Simulation summary

bixbyite scandium oxide / DFT-PBEsol / conduction-band effective mass: 1.07 m_e
BaCdN2C2S2Cl2 (Pm) / DFT-PBEsol / conduction-band effective mass: 0.71 m_e
Al1 Ga4 In1 P6 (R3) / DFT-PBE / conduction-band effective mass: 0.15 m_e
cadmium fluoride, ultrathin sheet, +3.2% uniaxial strain along the shortest lattice vector / PBE+D3 / conduction-band effective mass: 0.55 m_e
I4 Pb1 Zn1 (P3m1), +2.4% biaxial strain in (0001), no Poisson relaxation / PBE+D3(BJ) / conduction-band effective mass: 0.53 m_e
BeGeF4 (Pnma) / LAK / conduction-band effective mass: 0.98 m_e
KBiO2 (R-3m), at 7.5 GPa / DFT-r2SCAN / conduction-band effective mass: 0.35 m_e
Mg2 O6 Si1 Ti1 (R3), +0.8% (10-10) biaxial strain / DFT-PBE / conduction-band effective mass: 2.10 m_e
Al1 O8 Sc1 Ta2 (P2) / DFT-r2SCAN / conduction-band effective mass: 1.84 m_e
Ga1 In2 N5 Sc2 (R3m), ε_[0001] = +1%, uniaxial / DFT-PBEsol / conduction-band effective mass: 0.35 m_e
CaPbZrTiO6 (Amm2) / DFT-PBEsol (remark: doubtful) / conduction-band effective mass: 0.91 m_e
Bi1 Ca2 O6 Ta1 (I4/m) / optB88-vdW / conduction-band effective mass: 0.61 m_e
F1 I1 Sr1 (P4/nmm) / DFT-r2SCAN / conduction-band effective mass: 0.45 m_e
K1 La1 O6 Ti1 Zr1 (P2/m) / DFT-PBE (remark: doubtful) / conduction-band effective mass: 0.73 m_e
bismuth chloride, ultrathin sheet, uniaxially strained in-plane by +1.6%, normal to a shortest lattice vector / DFT-PBE / conduction-band effective mass: 0.81 m_e
Al1 Ga1 In1 N3 (Cm) / DFT-PBE / conduction-band effective mass: 0.15 m_e